Heusler InNi₂Sc by PET-OMat-S (machine-learned potential) → average volume per atom 15.4 Å^3/atom
Cu₅Si [P-62m], -1% uniaxial strain along [11-20] by DFT-PBEsol → lowest ω_opt(Γ) (< 0 if imaginary) 120.3 cm⁻¹
In2Ga5P7 [I-4m2] by PET-OMAD-S (machine-learned potential) → modulus of rigidity (Hill average) 37.76 GPa, polycrystalline Young's modulus (Hill) 96.75 GPa, C11 132.3 GPa, C12 31.45 GPa, C13 56.82 GPa, C33 108.9 GPa
PdCaF₆ [Fm-3m], +3% biaxial strain in the (111) plane by r2SCAN+D3(BJ) → energy relative to the unstrained structure 3.964 meV atom⁻¹, half-trace of the in-plane stress tensor (compression negative) 1.221 GPa
ordered Ca₀.₂Sr₀.₈Se₀.₆S₀.₄ [Cm] by PET-OMat-S (machine-learned potential) → formation energy -2.08 eV per atom
ordered Mg₀.₅Zn₀.₅Se₀.₅Te₀.₅ [R3m], -1.6% biaxial strain in the (0001) plane by DFT-PBEsol → lowest ω_opt(Γ) (< 0 if imaginary) 45.07 cm⁻¹
ZrRuCuZn [Pmmm] by DFT-PBEsol → isotropic Poisson ratio (VRH) 0.365, longitudinal acoustic velocity (polycrystalline average) 5.041 km/s, polycrystalline transverse sound velocity 2.325 km/s, Debye temperature Θ_D from the average sound velocity 318.0 K
SnInRu₂ [P4/mmm] by DFT (r2SCAN) → ρ × λ parallel to the c axis 12.31 10⁻¹⁶ Ω m²
BP [P-6m2], -2% uniaxial strain along [1-100] by rVV10 → lowest ω_opt(Γ) (< 0 if imaginary) 36.58 cm⁻¹
Mg₂SnRb₂Te₄ [C2/m] by PET-OMAD-S (machine-learned potential) → lowest ω_opt(Γ) (< 0 if imaginary) 41.03 cm⁻¹
ordered Ba₀.₅Sr₀.₅Pb₂Te₃ [C2/m], -2.4% uniaxial strain along [010] by DFT-PBEsol → average volume per atom 35.1 Å^3/atom
BiHgBaK [F-43m] by DFT-PBEsol (remark: doubtful) → total (electronic + ionic) dielectric constant 32.5
VAlO₄ [F-43m] by PBEsol+U → average volume per atom 21.1 Å^3/atom
CoSr₂BaSi₂O₈ [P-3m1] by PBEsol+U → electron effective mass m* 2.06 m_0
orthorhombic GaLaO₃ by DFT (LDA) → calculated direct band gap 3.682 eV [experiment: band gap = 4.4 eV (orthorhombic perovskite)]
LiN₃ [R-3m] by WC (remark: doubtful: the cell is unstable against strain in DFT) → C11 58.46 GPa, C12 15.94 GPa, C13 18.95 GPa, C33 169.4 GPa, C44 -8.74 GPa